MnSc2O4 [No. 227]
functional: r²SCAN+U
mass density: 4.01 g cm⁻³
energy relative to the most stable decomposition products: 0 meV per atom

V2SnC MAX phase
functional: r²SCAN, from the optical spectrum
conduction-electron plasma energy: 4.74 eV

FeOsSi2 [No. 4]
functional: r2SCAN
absolute ratio of negative- to positive-Grüneisen mode contributions to thermal expansion at room temperature, calculated with r²SCAN: 0.00 %
direction-averaged CLTE at room temperature (full QHA with r2SCAN): 8.6 ppm/K

Ti2Nb3Mo4 [P-3m1], (10-10) surface
functional: r²SCAN+rVV10
E_vac − EF: 3.9 eV